TS(MoCl4 + N2H4 → Mo(NH2)2Cl4, gas-phase oxidative addition), singlet PES, step 1/2
functional: ωB97X-D3(BJ)
remark: spin-contaminated
length of the N-N bond cleaved in the reaction: 1.44 Å
Mayer bond order of the breaking N–N bond: 0.97
r(Mo–N) for the shorter of the bonds formed in the reaction: 2.22 Å
Mo–N bond order (Mayer) for the shorter of the bonds formed in the reaction: 0.40
r(Mo–N) for the longer of the bonds formed in the reaction: 2.53 Å
Mayer BO of the longer Mo-N bond created by the reaction: 0.20

Cu (copper) in #225, pair of nitrogen interstitials, 108-atom host supercell
functional: r²SCAN
pair separation r(N–N) for the most stable structure identified: 3.71 Å

prereaction complex for gas-phase formation of Co(NH2)2(CO)3 from Co(CO)3 and N2H4 by oxidative addition (OA), doublet state
functional: ωB97X-D3(BJ)
length of the N-N bond cleaved in the reaction: 1.43 Å
Mayer bond order of the breaking N–N bond: 1.08
r(Co–N) for the shorter of the bonds formed in the reaction: 2.08 Å
Co–N bond order (Mayer) for the shorter of the bonds formed in the reaction: 0.36
r(Co–N) for the longer of the bonds formed in the reaction: 2.99 Å
Mayer BO of the longer Co-N bond created by the reaction: 0.00

TS(RhCl(CO) + N2H4 → Rh(NH2)2Cl(CO), gas-phase oxidative addition), reaction path with 2S+1 = 1
functional: ωB97X-D3(BJ)
remark: spin-contaminated
breaking N-N bond distance: 1.94 Å
breaking N···N Mayer bond order: 0.57
Rh-N distance (shorter forming bond): 1.94 Å
Rh-N Mayer bond order (shorter forming bond): 0.83
Rh-N distance (longer forming bond): 2.23 Å
Rh-N Mayer bond order (longer forming bond): 0.51